{"formula": "Zn3Mg2SSe4", "sg": "Imm2, orthorhombic", "xc": "PET-OMat-S (machine-learned potential)", "polycrystalline shear modulus in the Voigt-Reuss-Hill approximation [GPa]": 22.56, "Hill Young's modulus E_H [GPa]": 59.24, "ν_VRH": 0.313, "longitudinal wave speed c_L in a polycrystal [km/s]": 4.513, "speed of sound (shear waves, polycrystal) [km/s]": 2.353, "Debye temperature from elastic wave velocities [K]": 271.2}